According to PBE0-D3(BJ)//ωB97X-D3(BJ), the vapor-phase ligand metathesis of SiBr4 with AlH(CH3)2 giving SiHBr3 and Al(CH3)2Br (remark: not checked against measurements) has a ΔH_TS (298 K, singlet, step 1 of 2, vs. separated reactants) of -12.7 kJ/mol.
According to DFT (r2SCAN), an O atom (bonded to 4 Zn; 2.62 Å from the defect) at interstitial H (charge -1; as H on metal; nearest metals Zn at 1.7 Å, Zn at 1.7 Å, In at 2.6 Å, Zn at 2.8 Å and Zn at 3.0 Å) in amorphous In-Zn oxide (In:Zn = 1:3) (remark: such values missed their lab check; a learned potential made the glass; usually not the lowest form at this charge; includes a lasting rearrangement of the glass) has an electric quadrupole coupling constant C_Q of the O-17 nucleus of 3.02 MHz and a η_Q of 0.59.
According to r²SCAN+rVV10, Cr adatom on free-standing 1H-MoS2 monolayer with a MoS_6 vacancy, one Mo removed with all six nearest S (remark: this method missed its lab check; the empty opening is metastable) has a binding energy at the global-minimum site with respect to the free atom, positive if bound of 5.13 eV, an E_f at the lowest-energy site (μ_Cr = bulk Cr) of -1.38 eV and an energy at the most stable site relative to an adatom on the pristine sheet of -3.76 eV.
At the RPBE level, molybdenum in Im-3m, no. 229 (under equibiaxial tensile strain in the (100) plane, relaxed along the normal) shows a mean in-plane Cauchy stress at a biaxial strain of 0.8% of 3.84 GPa, a mean in-plane Cauchy stress at a biaxial strain of 2% of 9.22 GPa, a mean in-plane Cauchy stress at a biaxial strain of 4% of 16.9 GPa, a mean in-plane Cauchy stress at a biaxial strain of 6% of 23.0 GPa, a mean in-plane Cauchy stress at a biaxial strain of 8% of 26.5 GPa and a mean in-plane Cauchy stress at a biaxial strain of 8.5% of 26.6 GPa.
According to HSE06 on r²SCAN geometries, an O atom (bonded to 2 Ga and 1 Zn; 3.30 Å from the defect) at interstitial H (charge -1; as a hydroxyl; nearest metals In at 2.6 Å, Zn at 2.6 Å, Ga at 3.0 Å, Ga at 3.0 Å and Ga at 3.1 Å) in underdense amorphous InGaZnO4 of density 5.24 g/cm³ (remark: such values missed their lab check; a learned potential made the glass; metals trap two of the electrons, and in HSE06 such forms are almost never as stable as charge +1; the sign means little, as η is near 1) has an electric quadrupole coupling constant C_Q of the O-17 nucleus of 4.12 MHz.
At the HSE06 on r²SCAN geometries level, a Zn atom (bonded to 3 O; to 4 O without the defect; 3.56 Å from the defect) at an O vacancy holding one H (charge -1; as H on metal; the missing O was bonded to 4 Zn; nearest metals Zn at 1.8 Å, Zn at 1.9 Å, Zn at 2.1 Å, Zn at 2.7 Å and Zn at 3.1 Å) in a-InZnO (In:Zn = 1:5) (remark: such values missed their lab check; a learned potential made the glass; it may ionize in a larger cell; metals trap two of the electrons, and in HSE06 such forms are almost never as stable as charge +1) shows a ⁶⁷Zn quadrupolar coupling constant C_Q of 44.1 MHz.
According to rev-vdW-DF2, a single Ni adatom on bare GaAs(110) (including any reaction with the surface) (remark: the same calculation in r2SCAN+rVV10 missed its lab check; an atom lies within the surface; it reacts with the surface, and a lower structure may well be missing; the program warned about an electronic state) has an energy required to remove the adatom from the surface to vacuum as a free atom of 3.90 eV.
According to DFT (r2SCAN), the vacancy-nitrogen pair (V_Si–N_Si) in c-silicon (spin magnetic moments of 0 and 1 μB in charge states +1 and 0, respectively) (remark: this method missed its lab check) has a (+/0) defect level above the top of the valence band of 0.05 eV and a (+/0) defect level below the bottom of the conduction band of 0.72 eV.
According to hybrid DFT (HSE06), skutterudite LaPt4Ge12 (r2SCAN lattice parameters and atomic positions) has a v_F (Fermi-surface average) of 5.04 ×10⁵ m/s.
At the ωB97X-D3(BJ) level, gaseous YMe2⁻ (singlet, anion of: dimethylyttrium) shows an E_ZPE of 1.769 eV.
According to r²SCAN+rVV10//rev-vdW-DF2, the reaction Al(C2H5)I* → AlI* + C2H5* on Al/Sc-terminated Al3Sc(111) (remark: the same calculation in rev-vdW-DF2 missed its lab check) has an activation barrier relative to the adsorbed reactant of 1.10 eV.
According to DFT (r2SCAN), the vacancy-fluorine pair (V_O–F_O) in rutile germanium dioxide in P42/mnm, no. 136 (charge state +1) has a QTAIM charge of a single O atom 5.0 Å away from the defect centre of -1.30 e and a QTAIM charge of a single O atom 5.2 Å away from the defect centre of -1.31 e.
According to ωB97M-V/C-PCM//B3LYP-D4 with no outer waters and a literature proton hydration energy, the aqueous equilibrium [TiO(H2O)5]²⁺ + NO3⁻ + H⁺ ⇌ [Ti(NO3)(OH)(H2O)4]²⁺ + H2O (ligand, in any protonation state: nitrate) (remark: not checked against measurements, and ωB97M-V/SMD's mean absolute error on binding constants is 8.1 log units) has a common logarithm of the reaction equilibrium constant at 25 °C of -7.9.
According to DFT-PBEsol, LaIr3 in R-3m (r2SCAN structure) has a ballistic conductance per unit area across the (0001) plane of 0.437 ×10¹⁵ S/m², a ballistic conductance per unit area across the (10-10) plane of 0.452 ×10¹⁵ S/m², a ballistic conductance per unit area across the (11-20) plane of 0.451 ×10¹⁵ S/m² and a ballistic conductance per unit area across the (10-11) plane of 0.453 ×10¹⁵ S/m².
According to ωB97M-V//ωB97X-D3(BJ), the gas-phase silylation AlCl3 + SiHCl3 → Al(SiCl3)Cl2 + HCl (remark: not checked against measurements) has a reaction enthalpy ΔH_r (298 K) of 149.8 kJ/mol, a ΔG of reaction at 100 °C and 1 bar of 152.2 kJ/mol, a ΔG of reaction at 200 °C and 1 bar of 153.9 kJ/mol, a ΔG of reaction at 300 °C and 1 bar of 155.6 kJ/mol and a ΔG of reaction at 400 °C and 1 bar of 157.4 kJ/mol.
According to HSE06-D3(BJ)//r²SCAN+rVV10, the reaction Mo(cht)(CO)3 → Mo(cht)(CO)2* + CO (Mo(cht)(CO)3 = tricarbonyl(cycloheptatriene)molybdenum) at a full inhibitor layer of acetic acid (bound by AcOH + OH* → C2H3O2* + H2O; 3.4 per nm²) on amorphous SiO2 with 4.1 OH/nm² (1.45 nm² surface unit cell) (remark: not checked against measurements; a spectator ligand has slipped on or left its metal; one patch of a glass that a learned potential made; the separated products may be too high; the slab has a lower form) has a reaction energy between isolated reactants and isolated products of 1.73 eV.
At the DD-r²SCAN level, substitutional copper on the indium site (Cu_In) in bixbyite indium oxide in Ia-3, no. 206 (lowest-energy configuration for each charge state) (remark: the supercell may bias an open shell's anisotropy; not checked against measurements) shows a lowest eigenvalue of the elastic dipole tensor in charge state 0 (positive for lattice expansion) of -10.9 eV, an intermediate eigenvalue of the elastic dipole tensor in charge state 0 (positive for lattice expansion) of -10.9 eV and a largest eigenvalue of the defect force-dipole tensor at charge 0 (positive when the defect expands the lattice) of -8.8 eV.
At the RPBE level, a pseudomorphic Ir film on Cu(111) (remark: the same calculation in r2SCAN+rVV10 missed its lab check on wetting; a stack has a lower form in a 2×2 cell) shows a differential formation energy per atom of monolayer 2 (reference: unstrained bulk metal) of 0.44 eV and a differential formation energy per atom of monolayer 3 (reference: unstrained bulk metal) of 0.24 eV.
At the DFT (r2SCAN) level, a free-standing 0.5 nm thick (001) film of TiSi in Pnma (8 atomic layers, both faces Si/Ti-terminated and cut 1.13 Å above the next Si/Ti layer) shows a DOS at E_F of 0.658 states/(eV atom).
At the PBEsol ΔSCF on r²SCAN geometries level, Mg on Hf's site next to interstitial H in HfZrO4 in Pc (polar orthorhombic phase, Hf and Zr in alternate (001) planes, charge -1, atom: Mg with 7 O at 2.06 to 2.43 Å, part of the defect) (remark: such values missed their lab check, which had only other elements; the frozen core may make Mg's shifts 10 to 20% too large) shows a Mg 2p BE shift referenced to the magnesium-on-hafnium defect with charge -2 of 0.18 eV.
At the HSEsol level, substitutional bismuth on the zinc site (Bi_Zn) in wurtzite zinc oxide in P63mc, no. 186 (lowest-energy configuration for each charge state) (remark: not checked against measurements) shows a lowest of the three principal elastic dipole components, charge +2, Fermi level pinned to the VBM (positive = lattice dilation) of 13.6 eV, an intermediate principal value of the force dipole tensor (elastic dipole, positive for dilation of the crystal) in the +2 charge state, E_F at the valence band top of 17.8 eV and a most positive principal value of the elastic dipole tensor for charge state +2, Fermi level pinned at the VBM (positive for an expansive defect) of 17.8 eV.
According to RPBE-D3//r²SCAN+rVV10, acetylacetone (enol) adsorbed on β-Si3N4(0001) with 6.0 OH and 6.0 NH per nm² (coverage 0.67 per nm², intact) (remark: not checked against measurements; the surface is metastable, as it has a lower form) has an adsorption energy, defined as E(adsorbate/surface) − E(surface) − E(free adsorbate) of -0.67 eV.
According to r²SCAN+rVV10, Ca adatom on a free-standing 1H-MoS2 monolayer with a nearest-neighbour S divacancy in the top layer (adatom arriving from the upper side, at its relaxed position, 79-atom periodic layer) has an E_HOMO − E_vac (atom side) of -4.80 eV and an E_LUMO vs. vacuum level on the side with the atom of -4.27 eV.
At the PBEsol+SOC + Landauer transport level, the bcc W(110) / one sheet of graphene / fcc Cu(111) junction (listed from the bottom up, matched at 7:9:9 surface cells, strained by up to 2.6%, each crystal's close-packed rows turned from the last one's by 6° then 0°, taking the sheet's zigzag rows) (remark: the same calculation in r2SCAN missed its lab check on sharp joins of pure metals; an idealized interface) shows an area-specific resistance of 4.94 fΩ m², a mean probability of electron backscattering into the lower W for incidence from that side of 79.1 %, an average reflection probability R for electrons incident from the upper Cu side of 85.3 % and a conductance per area from the Landauer formula of 0.1664 ×10¹⁵ S/m².